Calculated properties

| crystal | symmetry | system | functional | remark | result |
|---|---|---|---|---|---|
| (0001) hexagonal CrRh<sub>2</sub> surface | P6<sub>3</sub>/mmc | t<sub>film</sub> = 6.4 Å | r2SCAN | - | γ<sub>surf</sub> 1.52 J/m^2 |
| wolframite-type ScTaO4 | P2/c | (110) surface, 3.7 Å film | HSE06 | - | E<sub>vac</sub> − E<sub>VBM</sub> 7.93 eV |
| Tl2ReCl2Br4 | C2/m | (110) surface, 11.5 Å film | HISS | not the ground state | E<sub>vac</sub> − E<sub>VBM</sub> 7.23 eV |
| (11-20) hexagonal Sc<sub>2</sub>SnN surface | P6<sub>3</sub>/mmc | t<sub>film</sub> = 8.2 Å | PBEsol | - | DOS within ~0.2 eV of E<sub>F</sub> 0.629 states/eV per atom |
| Fe3Ni | R-3m | - | PBEsol | - | magnetic moment 2.04 μB per atom |
| (100) tetragonal ScNi<sub>2</sub>Ge<sub>2</sub> surface | I4/mmm | t<sub>film</sub> = 7.7 Å | vdW-DF-C09 | - | DOS within ~0.2 eV of E<sub>F</sub> 0.780 states/eV per atom |
| orthorhombic ZrNiSi | Imm2 | Hf incorporated on the Zr sublattice (site 1 of 2), site fraction 1/8 | PBEsol | - | DOS within ~0.4 eV of E<sub>F</sub> 0.573 states/eV per atom |
| InAl3As2Sb2 | P3m1 | (11-20) surface, 10.6 Å film | PBEsol | - | calculated lowest direct band-gap energy E<sub>dir</sub> 0.997 eV |